Calculated properties

SnNbPt₂Se₈ (space group P2/m) was studied in r2SCAN+rVV10, where its formation energy equals -0.50 eV/atom.
Within MACE-MPA-0 (machine-learned potential), MnCo₂Ni₉ (space group I4/mmm) (I4/mmm-type order, 56% pairs of dissimilar atoms) is found to have a formation energy of -0.03 eV/atom.